Computed values

When one CH4 molecule in hydrogenated amorphous silicon carbonitride (SiCN:H) with 21% H (modelled as Si46N32C26H28) (at one cell's bottleneck, in a ring of 10 Si, 4 C and 6 N atoms, centred 1.18 Å from the nearest atom of the undisturbed glass, closest contact H to H 1.65 Å) is calculated with transition-state theory on r²SCAN+rVV10 (remark: not checked against measurements; the glass is a bond-switching model; for the intact gas, which may also react with the glass; uncertain by an order of magnitude or more; a real film may be far more permeable), the log10 permeability coefficient (mol m⁻¹ s⁻¹ Pa⁻¹) for that cell at 25 °C, dilute gas is -67.1, the log10 permeability coefficient (mol m⁻¹ s⁻¹ Pa⁻¹) for that cell at 200 °C, dilute gas is -48.1 and the log10 permeability coefficient (mol m⁻¹ s⁻¹ Pa⁻¹) for that cell at 400 °C, dilute gas is -38.5.
We ran transition-state theory on r²SCAN+rVV10 on one H2 molecule in a-SiO_x with x = 1.5 (simulation cell: Si44O66) (at one cell's bottleneck, in a ring of 10 Si and 9 O atoms, centred 2.51 Å from the nearest atom of the undisturbed glass, closest contact H to O 2.22 Å) (remark: not checked against measurements; the glass is a bond-switching model; uncertain by an order of magnitude or more; a real film may be far more permeable) and found that its log10 permeability coefficient (mol m⁻¹ s⁻¹ Pa⁻¹) for that cell at 25 °C, dilute gas is -14.2, its log10 permeability coefficient (mol m⁻¹ s⁻¹ Pa⁻¹) for that cell at 200 °C, dilute gas is -13.5, its log10 permeability coefficient (mol m⁻¹ s⁻¹ Pa⁻¹) for that cell at 400 °C, dilute gas is -13.1 and its log10 permeability coefficient (mol m⁻¹ s⁻¹ Pa⁻¹) for that cell at 900 °C, dilute gas is -12.6.